Simulation summary

Cu substituting for Ni in NiZnAl4 (I422) (1 in 4) was studied in r2SCAN, where its density of states within about 0.4 eV of the Fermi level equals 0.338 states/eV per atom. MgAl (Pmma, no. 51) was studied in AM05, where its volume equals 18.8 Å³ per atom. The neutral hydrogen interstitial in MoSi2-type FeAl2 (27 atoms per supercell) was studied in PBE, where its net spin moment of the cell equals 1 μB and its largest spin moment on one atom equals 0.169 μB. PtSeS (P21/c, no. 14) was studied in LDA (remark: doubtful: it includes the strain energy of another functional's geometry), where its energy of formation equals -0.33 eV per atom. Within LDA, the (110) face of ZnSe (zinc(II) selenide) (11.8-Å-thick slab) is found to have a calculated band gap of 1.71 eV. Measurements on bulk ZnSe (cubic, F-43m) find a band gap of 2.67 eV (300 K). Within PBE, BaEu3O4 (Pm-3m, no. 221) is found to have a shear modulus (Hill average) of 52.30 GPa, a Young's modulus (Hill average) of 130.5 GPa, a highest zone-centre vibration of the computed cell of 328.3 cm⁻¹, a largest spin moment on one atom of 6.639 μB, a Poisson's ratio (Hill average) of 0.248 and a longitudinal speed of sound in a polycrystal of 4.498 km/s. A neutral arsenic vacancy defect (next to 3 Al and 1 Ga) in GaAl2As3 (P3m1, no. 156) (24-site supercell, all Δμ = 0 relative to the elemental phases) was studied in PET-OMat-S (machine-learned potential), where its defect formation energy equals 3.50 eV. CuFeCl4 (C2/m, no. 12) was studied in rev-vdW-DF2, where its volume equals 20.8 Å³ per atom. CaBi2O6 (Pmn21, no. 31) was studied in r2SCAN, where its mean electron mass equals 0.85 electron masses. an Al3P2As(11-20) slab (P3m1, no. 156) (5.9-Å-thick slab) was studied in HSE06, where its ionization potential equals 5.96 eV. Within LAK, an anatase-type stannic oxide(001) slab (15.6-Å-thick slab) is found to have a calculated band gap of 0.37 eV. In the lab, bulk SnO2 (phase not stated) shows a band gap of 3.6 eV (bulk, approximate). a hcp iridium(10-10) slab (11.9-Å-thick slab) was studied in PBE, where its work function equals 5.48 eV. Experiment gives Ir (Fm-3m) a work function of 5.67 eV (one particular crystal face). A 2D sheet of SnSSe (P2/m, no. 10) (3 layers thick) was studied in PBE+D3(BJ), where its ionization potential equals 6.08 eV. Within MEAM (force field), a Co3Mn(111) slab (Pm-3m, no. 221) (7.9-Å-thick slab) is found to have a surface energy of 1.75 J/m². Within rev-vdW-DF2, a 2D sheet of GeBiSbSe4 (R3m, no. 160) (2 layers thick) (remark: doubtful) is found to have a work function of 5.87 eV. Within optB88-vdW, a sulfur dopant on a tellurium site (site 1 of 4) in WMo3Se4Te4 (P3m1, no. 156) (sublattice concentration 1/16) (remark: doubtful: it includes the strain energy of another functional's geometry) is found to have a substitution energy of -1.50 eV. A cadmium dopant on a silver site in AgSe (F-43m, no. 216) (sublattice concentration 1/16) was studied in PBE, where its substitution energy equals -1.24 eV. A neutral Zn-on-Ga antisite in CdZnGa4O8 (F-43m) (28-atom cell, from the pure elements) was studied in MACE-MPA-0 (machine-learned potential), where its defect formation energy equals 2.35 eV. Within LDA, a GaAlN2(11-20) slab (P3m1, no. 156) (4.7-Å-thick slab) is found to have an ionization potential of 5.74 eV. Ta substituting for Nb in WNbSe2Te2 (P3m1) (1 in 4) was studied in r2SCAN+rVV10, where its density of states within about 0.4 eV of the Fermi level equals 0.404 states/eV per atom. Within PET-OMat-S (machine-learned potential), a NiFe(11-20) slab (P-6m2, no. 187) (4.9-Å-thick slab) is found to have a surface energy of 2.39 J/m². An antimony dopant on a tellurium site in Mo2Se3Te (P3m1, no. 156) (sublattice concentration 1/4) was studied in WC (remark: doubtful), where its net spin moment of the cell equals 0.001 μB and its largest spin moment on one atom equals 0.002 μB. Within PET-MAD-S 1.6 (machine-learned potential), Ru2Sb2TeS (P21) is found to have a volume of 20.5 Å³ per atom. an Al6As5P(10-10) slab (P31m, no. 157) (6.0-Å-thick slab) was studied in PBE, where its mean distance to the nearest neighbour equals 2.432 Å, its distance between the film's outermost nuclei equals 4.442 Å and its shortest distance between two atoms equals 2.408 Å.